Simulation summary

| Crystal | Symmetry | Functional | D(E) averaged from about 0.2 eV below to about 0.2 eV above EF [states/eV per atom] | Average Fermi velocity [10⁵ m/s] |
|---|---|---|---|---|
| HfMoN2 | P-3m1 | TPSS | 0.265 | 3.849 |